Task: estimate the r²SCAN result for the recoil ejection of HfF2 from the surface of fluorine-modified monoclinic HfO2(-111) (formerly bare, O substituted by 2 F, 10.7 per nm²) (HfF2 with 4 Hf-F bonds to the surface given a translational kick straight out along the normal, its Hf starting 1.63 Å under the highest atom, in a 1.31 nm² cell at 0 K) (remark: not checked against measurements).
Answer: ΔE for removal of neutral HfF2 to infinity (all atoms frozen) 15.72 eV